Simulation summary

Lu5Sn3 (space group No. 193), Ti_Lu center (8-fold site), 10% Ti
functional: HSE06
density of states within about 0.4 eV of the Fermi level: 0.354 states/eV per atom
spin polarisation near the Fermi level: 18.79 %

InPRb(010) surface (space group No. 12), 8.3 Å film
functional: r2SCAN+rVV10+SOC
electron affinity: 2.0 eV

L12 TiAl3 (space group Pm-3m), (111) surface, 6.8 Å film
functional: EAM (force field)
surface energy: 0.9 J/m2

TiCoSi (space group P31m), Lu substituting for Ti, 1 in 9
functional: r2SCAN+SOC
density of states within about 0.4 eV of the Fermi level: 0.623 states/eV per atom

Ge2TaTi2 (space group No. 127)
functional: HSE06
density of states within about 0.2 eV of the Fermi level: 0.333 states/eV per atom

CsCl-type AlRu, Sb_Al center, 12.5% Sb
functional: v2-sregTM
remark: doubtful
density of states within about 0.4 eV of the Fermi level: 0.590 states/eV per atom

HfN6Ti4Zr (space group No. 156), O_N center (site 2 of 6), 1 in 24
functional: HSE06
density of states within about 0.4 eV of the Fermi level: 0.309 states/eV per atom

CoGe2Hf3(100) surface (space group No. 62), 15.8 Å film
functional: HSE06
computed band gap: 0.0 eV